Calculated properties

r2SCAN gives an O atom (bonded to 1 In, 1 Ga and 1 Zn at 1.79 to 2.06 Å) in low-density amorphous InGaZnO4 (5.53 g/cm³) (quenched, defect-free, sample ID 7) (remark: such values missed their lab check; a learned potential made the glass) a ¹⁷O quadrupole coupling C_Q (eQV_zz/h) of 5.32 MHz and a η_Q of 0.67. HSE06 gives Zr2Al (I4/mcm) (remark: not checked against measurements) an a-axis ρ₀λ figure of merit in the constant-mean-free-path approximation of 17.1 ×10⁻¹⁶ Ω m², a product of bulk resistivity and electron mean free path for current along c, with constant mean free path of 10.2 ×10⁻¹⁶ Ω m² and a direction-averaged ρ₀λ product (constant mean free path approximation) of 14.0 ×10⁻¹⁶ Ω m². optB88-vdW//rev-vdW-DF2 gives the reaction Rh(CH3C(O)CHC(CH2)O)(acac)* → Rh(acac)* + CH3C(O)CHC(CH2)O* on Rh(111) precovered with 2.5 I per nm² (1.57 nm² cell, acac: acetylacetonate) (remark: the same calculation in rev-vdW-DF2 missed its lab check on clean surfaces' barriers; DFT didn't follow the whole path) an activation energy from the adsorbed reactant of 1.39 eV and an E_TS − E(separately adsorbed products) of 0.89 eV. r²SCAN+rVV10 gives polar orthorhombic (Pca21) ZrO2 with Ca on 3.12% of the cation sites and compensating vacancies on 1.56% of the O sites ((001) film at -1% biaxial strain, one quasi-random Zr31CaO63 cell, single domain, axis 1 the long one and 3 along the polarization as counted from fluorite) (remark: not checked against measurements) a C11 of 396 GPa, a C22 of 377 GPa, a C33 of 385 GPa, a C23 of 134 GPa, a C13 of 127 GPa and a C12 of 171 GPa. DD-PBE0 gives the N_O defect in a-Ga-Zn-O (Ga/Zn = 5/1) (on a threefold-coordinated O site with Ga (1.84, 1.86 Å) and Zn (2.03 Å) neighbors in the pristine host) (remark: a learned potential made the glass; not checked against measurements, and a related check on crystals missed; a single hole may be bound too weakly; one site in one model) an effective U parameter (correlation energy) of 0.22 eV. r²SCAN-D4/SMD//B3LYP-D4 gives the transformation of H2O2 plus SiH(OH)(GeH3)2 into H2O plus SiH(OH)(GeH3)(OGeH3) under aqueous conditions (undissociated solutes at 1 mol L⁻¹ in pure water, no explicit solvent molecules) (remark: checked against only a few measurements) a Gibbs free energy of reaction at 25 °C of -444.5 kJ mol⁻¹. RPBE predicts that a single Mo adatom on Co(0001) with Pb in a quarter of its top layer (remark: the same calculation in r2SCAN+rVV10 missed its lab check on metal adatoms; the added element's arrangement is assumed; one such structure, met by chance) has an adsorption energy relative to the gas-phase atom after incorporation into or restructuring of the surface of -4.982 eV. RPBE//rev-vdW-DF2 gives N2H4(ads) → NH2NH(ads) + H(ads) on Mo(110) at a Cl precoverage of 8.9 nm⁻² (slab cell with a surface area of 1.12 nm²) (remark: the layer rearranges into a higher form than its reference, and a lower one may exist; the barrier may be too high, as the path starts above the reactants' lowest state) an E_TS − E(separately adsorbed products) of 1.43 eV. transition-state theory on ωB97M-V//r²SCAN+rVV10 predicts that bis(ethylcyclopentadienyl)ruthenium adsorbed on a full inhibitor layer of trimethoxy(phenyl)silane (bound by SiPh(OMe)3 + H* → SiC8H11O2* + CH4O; 2.1 per nm²) on a-SiO2 with an OH site density of 4.1 sites/nm² (surface cell area 1.45 nm², p = 10 Pa) (remark: not checked against measurements; one patch of a glass that a learned potential made; the slab has a lower form; with estimated vibrations) has a base-10 logarithm of the equilibrium fractional coverage of the intact adsorbate at 250 °C, without reactions of -6.8. r²SCAN+rVV10 gives single Ag atom on freestanding 1T-SnS2 monolayer with one S vacancy in the top S layer (relaxed adsorption geometry, approach from above) (remark: this method missed its lab check) a z − z_mid, with z_mid the mid-plane of the sheet of 1.77 angstrom. transition-state theory on rev-vdW-DF2//r²SCAN+rVV10 gives the reaction MoO2Cl2 → MoO2Cl* + Cl* at a full inhibitor layer of aniline (bound by aniline + OH* → C6H6N* + H2O; 4.2 per nm²) on a-HfO2 with an OH site density of 6.7 sites/nm² (surface cell area 1.19 nm², p = 10 Pa) (remark: not checked against measurements; an unconfirmed saddle; in the adsorbed product the ligand only bridges to the surface; one patch of a glass that a learned potential made; the product can fall back, so it assumes a further step that takes 1 s; with estimated vibrations) a log10 of the net rate per site in s⁻¹ at 250 °C, ignoring competing reactions of -19.9, a log10 of the net rate per site in s⁻¹ at 400 °C, ignoring competing reactions of -18.5 and a log10 of the net rate per site in s⁻¹ at 550 °C, ignoring competing reactions of -17.6. binary-encounter-Bethe (BEB) theory on Hartree-Fock orbitals with an ωB97M-V threshold predicts that gaseous GeH2(NCMe) (name: (acetonitrile)dihydridogermanium) (remark: not checked against measurements) has a total ionisation cross section σ_ion for 50 eV electrons of 10.8 Å², a total ionisation cross section σ_ion for 70 eV electrons of 11.0 Å², a total ionisation cross section σ_ion for 100 eV electrons of 10.3 Å², a total ionisation cross section σ_ion for 200 eV electrons of 7.86 Å², a total ionisation cross section σ_ion for 500 eV electrons of 4.48 Å² and a total ionisation cross section σ_ion for 1000 eV electrons of 2.69 Å².